Simulation summary

formula; symmetry; functional; remark; excess enthalpy over a mechanical mixture of R-3 HfSn2Se6 and R-3 HfZr2Se6 [meV per atom]
Hf1 Se6 Sn1 Zr1; R3; PET-MAD-S 1.6 (machine-learned potential); doubtful: it includes the strain energy of another functional's geometry; 13.69